Computed values

In2Ga6Se7S [No. 156], (0001) plane strained biaxially by +0.5% by r²SCAN+D3(BJ) -> lattice constant a 3.812 Å, lattice constant c 32.49 Å, density 5.006 g/cm³, mean distance to the nearest neighbour 2.488 Å, shortest distance from In to its first shell of neighbours 2.596 Å, longest distance from In to its first shell of neighbours 2.609 Å
SrScPt2Ga2 [No. 164] by DFT-r2SCAN -> lattice constant a 4.394 Å, lattice constant c 7.413 Å, density 8.871 g/cm³, mean distance to the nearest neighbour 2.741 Å
GaAlS2Se [Cm], +1.2% uniaxial strain along [010] by DFT-r2SCAN -> lattice constant a 12.41 Å, lattice constant b 3.793 Å, lattice constant c 5.440 Å, density 3.429 g/cm³, mean distance to the nearest neighbour 2.263 Å, shortest distance from S to its first shell of neighbours 2.180 Å
FeB [P-6m2], +1.5% biaxial strain in the (11-20) plane by DFT-r2SCAN -> lattice constant a 2.654 Å, lattice constant c 2.714 Å, density 6.771 g/cm³, mean distance to the nearest neighbour 2.036 Å, shortest distance from Fe to its first shell of neighbours 2.036 Å, longest distance from Fe to its first shell of neighbours 2.047 Å [observed: unstrained FeB (Pnma): density 6.71 g/cm³ (X-ray density)]
CaAuLi [No. 44] by DFT-r2SCAN -> lattice constant a 4.504 Å, lattice constant b 7.509 Å, lattice constant c 7.769 Å, density 6.168 g/cm³, mean distance to the nearest neighbour 2.803 Å, shortest distance from Li to its first shell of neighbours 2.622 Å
NbWSe2Te2 [No. 187] by r²SCAN+rVV10 -> lattice constant a 3.454 Å, lattice constant c 13.83 Å, density 8.018 g/cm³, mean distance to the nearest neighbour 2.669 Å
Ba3MoO6 [No. 12], (010) plane strained biaxially by +2% by DFT-r2SCAN -> lattice constant a 10.71 Å, lattice constant b 5.975 Å, lattice constant c 6.442 Å, density 5.825 g/cm³, mean distance to the nearest neighbour 2.145 Å, shortest distance from Ba to its first shell of neighbours 2.590 Å
V5Al [No. 65] by DFT-r2SCAN -> lattice constant a 4.320 Å, lattice constant b 12.37 Å, lattice constant c 3.048 Å, density 5.744 g/cm³, mean distance to the nearest neighbour 2.515 Å, shortest distance from Al to its first shell of neighbours 2.643 Å
MgCd2S2Se [No. 44] by DFT-HSE06 -> lattice constant a 4.174 Å, lattice constant b 4.185 Å, lattice constant c 17.64 Å, density 4.227 g/cm³, mean distance to the nearest neighbour 2.527 Å, shortest distance from Cd to its first shell of neighbours 2.549 Å
Zr3S3Se2Te [No. 156], (0001) plane strained biaxially by -0.8% by r²SCAN+D3(BJ) -> lattice constant a 3.722 Å, lattice constant c 18.47 Å, density 4.911 g/cm³, mean distance to the nearest neighbour 2.636 Å, shortest distance from Se to its first shell of neighbours 2.648 Å, longest distance from Se to its first shell of neighbours 2.694 Å
Ti2MoCu [No. 123] by DFT-r2SCAN -> lattice constant a 3.174 Å, lattice constant c 5.983 Å, density 7.030 g/cm³, mean distance to the nearest neighbour 2.689 Å
AuSeH [No. 2] by rVV10 -> lattice constant a 3.773 Å, lattice constant b 6.370 Å, lattice constant c 6.385 Å, density 7.175 g/cm³, mean distance to the nearest neighbour 1.905 Å